Crystal; Symmetry; Theory; Formation energy [eV/atom]
tetragonal ReFe3Gd4Si4; I-42m; PET-OMat-S (machine-learned potential); -0.56